DFT results

According to DD-PBE0 on HSE06 geometries, the (Be_Ga + Mg_Ga) complex in beta-Ga2O3 in No. 12 (charge -1, spin 1/2, on the Ga site with 4 O at a mean 1.84 Å and the Ga site with 6 O at a mean 2.00 Å, about C1 symmetry, nucleus: O with 1 Be at 1.66 Å and 2 Ga at 1.93 Å, 2.63 Å from the atom with the most spin) has an isotropic ¹⁷O HFCC of -5.57 MHz, an anisotropic ¹⁷O hyperfine coupling constant b (A∥ = a + 2b) of -7.52 MHz, a ¹⁷O NQCC of 4.76 MHz and a Voronoi spin population of the atom of 0.042 electrons. At the HSE level, Ti on Mg's site next to interstitial H in MgO in Fm-3m (charge -1, spin 1, about C3v symmetry, nucleus: O with 6 Mg at 2.00 to 2.23 Å and 1 H at 2.05 Å, 3.74 Å from the atom with the most spin) shows an isotropic ¹⁷O HFCC of 3.09 MHz, an anisotropic ¹⁷O hyperfine coupling constant b (A∥ = a + 2b) of 0.25 MHz, a ¹⁷O NQCC of 1.57 MHz, a quadrupolar asymmetry parameter η_Q of 0.00, a Voronoi spin population of the atom of -0.005 electrons and a net s-electron spin within the atom's projector augmented-wave sphere of -0.001 electrons.